First-principles data

* La2PdAl2 (space group C2/m, No. 12): r²SCAN ε′(633 nm) -2.9, imaginary part of the dielectric constant at a wavelength of 633 nm 22
* Sr4La2Sb3O2 (space group I4/mmm): r2SCAN+rVV10 ε′(633 nm) 10, imaginary part of the dielectric constant at a wavelength of 633 nm 2.7
* Zr2Pd9Ge (space group P4/mmm, No. 123): r²SCAN ε′(633 nm) 14, imaginary part of the dielectric constant at a wavelength of 633 nm 32
* Ca3Au2Sn2 (space group C2/m): r²SCAN ε′(633 nm) 5.5, imaginary part of the dielectric constant at a wavelength of 633 nm 19
* NbIr3In2 (space group P4/mmm, No. 123): r²SCAN ε′(633 nm) 0.73, imaginary part of the dielectric constant at a wavelength of 633 nm 18
* NbFe2Pt (space group P4/mmm): r²SCAN ε′(633 nm) 13, imaginary part of the dielectric constant at a wavelength of 633 nm 41
* Pt2AuB (space group R-3m): r²SCAN ε′(633 nm) -2.4, imaginary part of the dielectric constant at a wavelength of 633 nm 24
* Ba2SrAu2 (space group P4/mbm, No. 127): r²SCAN ε′(633 nm) -8.7, imaginary part of the dielectric constant at a wavelength of 633 nm 9.6
* Zr4NbNi4P4 (space group I4/m): r²SCAN ε′(633 nm) 2.2, imaginary part of the dielectric constant at a wavelength of 633 nm 18
* Li23Sr6 (space group Fm-3m, No. 225): r²SCAN ε′(633 nm) -8.8, imaginary part of the dielectric constant at a wavelength of 633 nm 1.7
* BaNi4Si12 (space group Im-3, No. 204): r²SCAN ε′(633 nm) -2.3, imaginary part of the dielectric constant at a wavelength of 633 nm 26
* SmPt2Si2 (space group P4/nmm, No. 129): r²SCAN ε′(633 nm) -2.0, imaginary part of the dielectric constant at a wavelength of 633 nm 10